Computed values

compound, space group, functional, density of states within about 0.2 eV of the Fermi level [states/eV per atom]
Ba3Se6Ta, "C2/m, monoclinic", PBEsol, 0.353